tetragonal rutile tin dioxide, Si-on-Sn substitution, charge 0, atom: Sn with 6 O at 2.04 to 2.11 Å, 3.1 Å from the defect by r2SCAN ΔSCF (remark: such values missed their lab check, which had only other elements) => Sn 3d core-level binding energy shift from the defect-free crystal 0.14 eV, initial-state contribution to the Sn 3d core-level shift relative to the perfect crystal 0.16 eV, core-hole screening component of the tin 3d XPS chemical shift vs. the defect-free crystal -0.02 eV
monoclinic hafnium oxide, Sn–O complex (Sn(Hf)–O(i)), charge 0, on the O site with 3 Hf at 2.04 to 2.14 Å, atom: Sn with 7 O at 2.04 to 2.23 Å, part of the defect by HSE06 ΔSCF on r2SCAN geometries (remark: such values missed their lab check, which had only other elements) => Sn 3d core-level binding energy shift relative to substitutional Sn on the Hf site in charge state 0 0.19 eV